Calculated properties

| formula | system | theory | remark | result |
|---|---|---|---|---|
| an isolated pair of neutral P and S atoms | lowest electronic state found, classical scattering by the repulsive part of the potential, P striking S at rest, by laboratory energy | scalar-relativistic r2SCAN | not checked against measurements | Sn at 197 eV 307 eV Å²; Sn at 590 eV 495 eV Å²; Sn at 1966 eV 736 eV Å²; Sn at 5898 eV 921 eV Å² |
| two-atom system of uncharged He and Cd in free space | lowest electronic state found, classical scattering, repulsive part of the potential, He projectile on a stationary Cd target, lab-frame energy | scalar-relativistic r2SCAN | not checked against measurements | Sn at 104 eV 11.6 eV Å²; Sn at 311 eV 17.1 eV Å²; Sn at 1036 eV 23.9 eV Å²; Sn at 3107 eV 26.2 eV Å² |
| two-atom system of uncharged C and S in free space | lowest electronic state found, classical scattering, repulsive part of the potential, S projectile on a stationary C target, lab-frame energy | scalar-relativistic r2SCAN | not checked against measurements | Sn at 367 eV 286 eV Å²; Sn at 1101 eV 438 eV Å²; Sn at 3669 eV 592 eV Å² |
| two-atom system of uncharged Mg and Xe in free space | lowest electronic state found, classical scattering, repulsive part of the potential, Mg projectile on a stationary Xe target, lab-frame energy | scalar-relativistic r2SCAN | not checked against measurements | Sn at 119 eV 132 eV Å²; Sn at 356 eV 223 eV Å²; Sn at 1185 eV 372 eV Å²; Sn at 3555 eV 520 eV Å² |